Calculated properties

r2SCAN+rVV10//rev-vdW-DF2 run on SiCl2SiCl3(ads) on TaSi2(10-12) with Si termination (remark: the same calculation in rev-vdW-DF2 missed its lab check) finished: energy of formation from HCl(g), SiH4(g) and H2(g) = -5.25 eV